{"compound": "Ra2SrMoO6", "space_group": "C2/m, monoclinic", "method": "HSE06 with spin-orbit coupling", "computed bandgap [eV]": 3.51}
{"compound": "Na4LiF5", "space_group": "Immm", "method": "DD-r2SCANH", "computed bandgap [eV]": 13.30}
{"compound": "MnSeO3", "space_group": "Pnma", "method": "r2SCAN+rVV10", "computed bandgap [eV]": 2.85}
{"compound": "RaTiO3", "space_group": "Cmcm, orthorhombic", "method": "r2SCANh", "computed bandgap [eV]": 4.39}
{"compound": "Ba3SiO2", "space_group": "Pm, monoclinic", "method": "DD-r2SCANH with spin-orbit coupling", "computed bandgap [eV]": 1.06}
{"compound": "La2TcFeSi2", "space_group": "P-4m2, tetragonal", "method": "r2SCAN+rVV10", "computed bandgap [eV]": 0.00}
{"compound": "FeTaV2O8", "space_group": "P2/m, monoclinic", "method": "r2SCAN+U", "computed bandgap [eV]": 0.81}
{"compound": "Tl4CdTe3", "space_group": "I4/mcm", "method": "DFT-HSE06", "computed bandgap [eV]": 0.00}
{"compound": "ZrNiGa", "space_group": "P-62m, hexagonal", "method": "DFT-PBE", "computed bandgap [eV]": 0.00}
{"compound": "Cs2PtO2", "space_group": "Immm, orthorhombic", "method": "DFT-r2SCAN", "computed bandgap [eV]": 1.25}
{"compound": "YCuSi", "space_group": "P-62m, hexagonal", "method": "DFT-PBE", "computed bandgap [eV]": 0.00}
{"compound": "lacroixite (NaAl(PO4)F)", "method": "DFT-HSE06", "computed bandgap [eV]": 7.75}